First-principles data

Q: What does r2SCAN give for LuPd in Pm-3m, cubic (keeping the ScPd lattice)?
A: The density of states N(E) averaged over approximately E_F ± 0.2 eV is 0.468 states/eV per atom and the mean carrier speed at the Fermi energy is 8.922 10⁵ m/s.